Simulation summary

## vacancy-compensated Ba-doped Pca2₁ Hf<sub>0.5</sub>Zr<sub>0.5</sub>O<sub>2</sub>, Ba on 6.25% of cation sites and vacancies on 3.12% of O sites, 0% biaxial strain relative to the polar phase's (001) plane, lowest-energy orientation for this phase, one Hf<sub>15</sub>Zr<sub>15</sub>Ba<sub>2</sub>O<sub>62</sub> SQS cell
DFT-LDA results
remark: not checked against measurements
shortest edge of the pseudocubic cell: 4.992 Å
middle edge of the pseudocubic cell: 5.069 Å
longest edge of the pseudocubic cell: 5.240 Å

## m-hafnium dioxide, substitutional C on the O site neighboring substitutional Si on the Hf site, O site in a shell of 4 Hf, mean radius 2.20 Å, charge states +1 and 0 with net moments of 1 μB and 0 μB respectively
DD-r2SCAN results
remark: it has rearranged away from the named sites; one charge is never the lowest (negative U); the host also self-traps holes; such values missed their lab check
emission width at 0 K (hole capture at charge 0): 0.55 eV

## MeOH adsorbed on GaN(0001), with H on three in four of the top Ga atoms, coverage 0.95 per nm², intact
ωB97M-V//r2SCAN+rVV10 results
remark: not checked against measurements; the slab has an unscreened polarization field
adsorption energy (negative if bound): -1.56 eV

## H-covered Ge(110) surface, apart from the reacting sites, reaction AsH2* + H* → AsH* + H2(g) (elimination from an adsorbed fragment; the group's H leaves with the other site's H) at two bonded surface atoms (Ge-AsH2 and Ge-H), lateral cell area of 1.36 nm²
transition-state theory on RPBE//r2SCAN+rVV10 results
remark: not checked against measurements
log10 of the rate constant of crossing the barrier in s⁻¹ (300 °C): 1.0
log10 of the rate constant of crossing the barrier in s⁻¹ (400 °C): 2.9
log10 of the rate constant of crossing the barrier in s⁻¹ (500 °C): 4.4

## amorphous In-Ga-Zn-O (In:Ga:Zn = 10:1:1), In atom (bonded to 6 O; 3.85 Å from the defect) at an O vacancy (charge +2; the missing O was bonded to 4 In; nearest metals In at 2.0 Å, In at 2.2 Å, In at 2.3 Å, In at 2.3 Å and Ga at 3.4 Å)
HSE06 on r2SCAN geometries results
remark: such values missed their lab check, which had only other elements; a learned potential made the glass
quadrupole coupling C_Q of ¹¹⁵In: -207 MHz

## orthorhombic (Pca2_1) Hf<sub>0.5</sub>Zr<sub>0.5</sub>O<sub>2</sub>(001) ferroelectric capacitor with Ti-terminated TiN(111) electrodes at zero bias, 8 cation planes thick, ordered alloy, rock-salt TiN strained to fit the film, abrupt single-domain model, polarization counted from cubic fluorite, with La in place of all the outermost cations and 1/2 O removed for each outermost cation at its top interface, at the bottom electrode
PBEsol on r2SCAN+rVV10 geometries results
remark: the same calculation in r2SCAN+rVV10 missed its lab check; sensitive to spin; includes any change in the interface's bonding
change in the electron barrier on polarization switching (pointing away from the electrode minus toward it): 0.50 eV

## bond cleavage in Hf(CH<sub>3</sub>O)(CH<sub>3</sub>)* to yield Hf(CH<sub>3</sub>O)* and CH<sub>3</sub>* on the Si-terminated HfSi(210) slab (bulk cell with b < c < a)
r2SCAN+rVV10//rev-vdW-DF2 results
remark: the same calculation in rev-vdW-DF2 missed its lab check
activation barrier from the adsorbed reactant: 1.69 eV

## rutile germanium oxide, substitutional Al on the Ge site neighboring substitutional Si on the Ge site, charge 0, spin 1/2, about Cs symmetry, nucleus: O with 1 Si at 1.94 Å, 1 Al at 2.01 Å and 1 Ge at 2.02 Å, with the most spin
HSE06 hybrid DFT results
net p spin on the atom (in its PAW sphere): 0.654 electrons

## triclinic ordered GeSe<sub>0.75</sub>S<sub>0.25</sub> [P-1, triclinic], substitutional Er on the Ge site, ordered alloy, 2i site coordinated by 1 S and 2 Se, mean distance 2.53 Å
HSE06 hybrid DFT results
remark: a further charge may be stable; this method missed its lab check
highest stable charge: 1 e
lowest stable charge: 0.00 e

## gaseous NbBr5, name: niobium pentabromide
binary-encounter-Bethe (BEB) theory on G0W0 levels//ωB97X-D3(BJ) results
remark: not checked against measurements
peak total electron-impact ionization cross section: 26.3 Å²
electron energy at the peak of the ionization cross section: 61 eV

## HCN* → CH* + N* on η2-CuAl(001) (Al/Cu-terminated, axis convention b < c < a)
rev-vdW-DF2 results
remark: the barrier may be too low, as DFT didn't follow the whole path
C-N distance in the transition state (breaking bond): 2.37 Å
magnitude of the transition state's imaginary frequency (rigid slab): 134 cm-1
net Bader charge on the adsorbate in the transition state: -2.81 e
zero-point correction to the forward barrier: -0.07 eV

## atomic H adsorbed on Ru/Si-terminated CsCl-type RuSi(110) precovered with 2.1 tmm per nm², 0.97 nm² cell, tmm: trimethylenemethane
rev-vdW-DF2 results
remark: this method missed its lab check on clean surfaces
formation energy (against H2(g)): -0.29 eV
change in adsorption energy from the clean surface (positive if weaker): -0.07 eV

## gas-phase dissociative ionization e⁻ + Se(NEt2)(OH) → Se(OH)⁺ + NEt2 + 2 e⁻
PBE0-D3(BJ)//ωB97X-D3(BJ) results
remark: not checked against measurements
thermochemical threshold energy at 0 K: 11.25 eV

## F transfer to the surface (WOF<sub>3</sub>* → WOF<sub>2</sub>* + F*) on the Si-terminated (112) slab of tetragonal WSi<sub>2</sub> with a preadsorbed O layer of 12.9 atoms nm⁻², lateral cell area: 1.24 nm²
harmonic transition-state theory on RPBE//rev-vdW-DF2 results
remark: the surface itself rearranges; the layer rearranges into a higher form than its reference, and a lower one may exist; may include a further rebuilding of the surface; may be too fast, as any rise to the separated fragments isn't counted; a reactant or product has no intact minimum; further bonds break past the saddle
log10 of the forward rate constant in s⁻¹ (200 °C): 12.6
log10 of the forward rate constant in s⁻¹ (300 °C): 12.6
log10 of the forward rate constant in s⁻¹ (400 °C): 12.7

## hexagonal V<sub>2</sub>AlC (vanadium aluminium carbide) [P6<sub>3</sub>/mmc, hexagonal], substitutional Li on the vanadium site
r2SCAN meta-GGA results
remark: not checked against measurements
solution energy (against bulk Li and bulk V): 1.91 eV

## hexagonal Ta<sub>2</sub>AlC [P6<sub>3</sub>/mmc, hexagonal], substitutional Y on the Ta site
r2SCAN meta-GGA results
magnetic moment of Y: 0 μB
relaxation volume: 10.0 Å³
shortest Y-C distance: 2.35 Å
shortest Y-Al distance: 2.87 Å

## the aqueous conversion of [Hf(C3H6NO3)(OH)3(H2O)] (distorted octahedral, singlet, ligand bound by 1 alcohol O and 1 carboxyl O, protonated at amine N) to [Hf(C3H7NO3)(OH)4(H2O)] (octahedral, singlet, ligand bound by 1 carboxyl O, protonated at alcohol O and amine N), balanced by liquid water; ligand, in any protonation state: L-serinate
ωB97M-V/SMD//B3LYP-D4 with no outer waters results
remark: not checked against measurements
standard Gibbs energy change at 25 °C: 11.5 kJ/mol

## SiBr<sub>2</sub>N(CH<sub>3</sub>)<sub>2</sub>* → SiBrN(CH<sub>3</sub>)<sub>2</sub>* + Br* on the Si-terminated Mo<sub>5</sub>Si<sub>3</sub>(110) surface
harmonic transition-state theory on RPBE//rev-vdW-DF2 results
log10 of the forward rate constant in s⁻¹ (200 °C): 10.5
log10 of the forward rate constant in s⁻¹ (300 °C): 10.9
log10 of the forward rate constant in s⁻¹ (400 °C): 11.3
log10 of the backward rate constant in s⁻¹ (300 °C, per site at unit coverages): 1.4

## gas-phase formation of InH<sub>3</sub> and AlH<sub>2</sub>(CH<sub>3</sub>) from InH<sub>2</sub>(CH<sub>3</sub>) and AlH<sub>3</sub> via ligand exchange
r2SCAN-D4//ωB97X-D3(BJ) results
remark: not checked against measurements
reaction enthalpy at 298 K: -27.2 kJ/mol

## amorphous In-Zn oxide (In:Zn = 1:2), O atom (bonded to 1 In and 3 Zn; 2.56 Å from the defect) at an O vacancy with one H 3.9 Å away (charge -1; as H on metal; the missing O was bonded to 1 In and 3 Zn; the metals nearest to the vacant site are In at 1.7 Å, Zn at 1.8 Å, In at 2.4 Å, In at 2.5 Å and Zn at 3.2 Å)
LAK on r2SCAN geometries results
remark: such values missed their lab check; a learned potential made the glass; it may ionize in a larger cell; metals trap two of the electrons, and in HSE06 such forms are almost never as stable as charge +1; includes a lasting rearrangement of the glass
quadrupole coupling C_Q of ¹⁷O: -1.01 MHz

## interstitial H in non-crystalline Sn-Zn oxide of metal ratio Sn:Zn = 1:1
HSE06 (relaxed in HSE06) results
remark: a learned potential made the glass; the activation energy is too high, to judge by measurements on In-Ga-Zn oxides
standard deviation over samples of the long-range migration barrier from the deepest site (charge +1): 0.12 eV

## melt-quenched amorphous InGaZnO<sub>4</sub> (quench rate 3 K/ps), O atom (bonded to 1 In, 1 Ga and 2 Zn; 2.13 Å from the defect) at interstitial H (charge -1; as a hydroxyl; nearest metals Ga at 2.4 Å, Ga at 2.4 Å, Zn at 2.6 Å, Ga at 3.2 Å and Ga at 3.3 Å)
r2SCAN meta-GGA results
remark: such values missed their lab check; a learned potential made the glass; it may ionize in a larger cell; metals trap two of the electrons, and in HSE06 such forms are almost never as stable as charge +1
quadrupole coupling C_Q of ¹⁷O: 2.31 MHz
field-gradient asymmetry η: 0.84

## single Co adatom at a type-A step edge (square microfacet) of Ag(111)
transition-state theory on r2SCAN+rVV10 results
remark: this method missed its lab check on barriers; only a scale, as the barrier is under 3 kT
rate per path of hopping on the terrace (25 °C): 1.8e+11 s⁻¹
rate per path of hopping on the terrace (100 °C): 3e+11 s⁻¹
rate per path of hopping on the terrace (250 °C): 5.2e+11 s⁻¹
rate per path of hopping on the terrace (400 °C): 7.1e+11 s⁻¹

## the reaction Ni(tmeda)Cl2* → Ni(CH3N(CH2)CH2CH2N(CH3)CH3)Cl2* + H* on Ni/Si-terminated NiSi(111) precovered with 3.9 I per nm², 1.54 nm² cell, tmeda: tetramethylethylenediamine
r2SCAN+rVV10//rev-vdW-DF2 results
remark: the same calculation in rev-vdW-DF2 missed its lab check on clean surfaces' barriers; the barrier may be too high, as the path starts above the reactants' lowest state; the barrier may be too low, as DFT didn't follow the whole path; may be bound too weakly, as this method favours another spin
activation barrier from the adsorbed reactant: 2.06 eV